DFT results

hexagonal Ca$_{2}$PdAl$_{3}$ (10$\bar{1}$0) (No. 194), d$_{slab}$ = 14.5 Å by vdW-DF3-opt2 (remark: doubtful) → electronic DOS in a window of about ±0.2 eV centered on the Fermi energy 0.436 states/eV per atom